Computed values

compound; space group; case; theory; remark; isotropic part of the zinc-67 hyperfine coupling [MHz]; ⁶⁷Zn anisotropic hyperfine constant b (A∥ = a + 2b) [MHz]
wurtzite AlN; -; magnesium–zinc defect pair (MgAl–ZnAl), charge -1, spin 1/2, about Cs symmetry, nucleus: Zn with 4 N at 1.97 to 2.11 Å, part of the defect, 2.11 Å from the atom with the most spin; PBEsol on HSE06 geometries; the isotropic part lacks core polarization; -22.7; 8.07
monoclinic Ga2O3; -; nitrogen–zinc defect pair (NO–ZnGa), charge +3, spin 1/2, on the Ga site with 4 O at a mean 1.84 Å and the O site with 3 Ga at a mean 1.91 Å, about Cs symmetry, nucleus: Zn with 3 O at 1.85 to 1.92 Å, part of the defect, 2.35 Å from the atom with the most spin; r²SCAN on HSE06 geometries; the isotropic part lacks core polarization; -8.22; 3.02
wurtzite ZnO; P63mc; Ag on Zn's site next to F on O's site, charge +1, spin 1/2, about Cs symmetry, nucleus: Zn with 4 O at 1.96 to 1.99 Å, 3.25 Å from the atom with the most spin, mean of 2 alike; r²SCAN on HSE06 geometries; the isotropic part lacks core polarization; -5.53; -0.68
HfSiO4; I41/amd; Zn on Hf's site, charge -1, spin 1/2, about Cs symmetry, nucleus: Zn with 6 O at 2.06 to 2.26 Å, part of the defect, 2.7 Å from the atom with the most spin; PBEsol on HSE06 geometries; "this charge is never the stable one; the isotropic part lacks core polarization"; -3.46; 0.96
diamond cubic Si; Fd-3m; S on Si's site next to Zn on Si's site, charge +1, spin 1/2, about Cs symmetry, nucleus: Zn with 3 Si at 2.34 to 2.41 Å and 1 S at 2.59 Å, part of the defect, 2.41 Å from the atom with the most spin; HSE06 hybrid DFT; "probably depends on the cell's size; the isotropic part lacks core polarization"; -23.3; 10.3
BN; F-43m; Zn on B's site, charge +1, spin 1, about C3v symmetry, nucleus: Zn with 4 N at 1.79 to 1.83 Å, part of the defect, 1.83 Å from the atom with the most spin; DD-PBE0 on HSE06 geometries; the isotropic part lacks core polarization; -45.0; -6.89
rutile SnO2; P42/mnm; Ta on Sn's site next to Zn on Sn's site, charge +1, spin 1, about C1 symmetry, nucleus: Zn with 4 O at 1.94 to 2.22 Å, part of the defect, 2.31 Å from the atom with the most spin; HSE06 hybrid DFT; the isotropic part lacks core polarization; -6.82; 0.35
zinc-blende GaP; F-43m; Zn on Ga's site next to interstitial H, charge -1, spin 1/2, about Cs symmetry, nucleus: Zn with 4 P at 2.33 to 2.42 Å and 1 H at 2.44 Å, part of the defect, 3.89 Å from the atom with the most spin; r²SCAN on HSE06 geometries; "this charge is never the stable one; the isotropic part lacks core polarization"; 37.9; 2.19
zinc-blende SiC; -; zinc atom occupying a silicon lattice site (ZnSi), 3C polytype, charge -1, spin 1/2, about C3v symmetry, nucleus: Zn with 4 C at 2.01 to 2.19 Å, part of the defect, 2.19 Å from the atom with the most spin; DD-PBE0 on HSE06 geometries; the isotropic part lacks core polarization; -30.8; 11.3